Computed values

Calculations on a surface Al atom (bonded to 3 O, and to Cl of the adsorbate; 0.4 Å above the adsorbate-free surface's top heavy atom; Al-O 1.72 to 1.76 Å, Al-adsorbate Cl 2.20 Å) beside intact adsorbed SnCl4 on Al2O3(0001) (α phase, clean surface) (0.73 nm⁻² coverage) with HSE06 ΔSCF on r2SCAN+rVV10 geometries (remark: its lab check passed, but had no case like this; partly dissociated, with a bond stretched by over 18%; at best metastable, as a reacted form is lower) yield an Al 2p3/2 binding energy shift relative to the substrate peak of -0.25 eV. With HSE06 ΔSCF on r2SCAN+rVV10 geometries, we obtain for a surface Al atom (bonded to 3 N, and to F of the adsorbate; 0.1 Å above the adsorbate-free surface's top heavy atom; one of 3 alike) beside reacted hexafluorobutadiene (split into 3 × F (on Al) and C4F3 (on Al and N)) on clean AlN(10-10) slab (1.08 nm⁻² coverage) (remark: its lab check passed, but had no case like this; other products may be lower) an Al 2p3/2 binding energy shift relative to the substrate peak of 0.56 eV.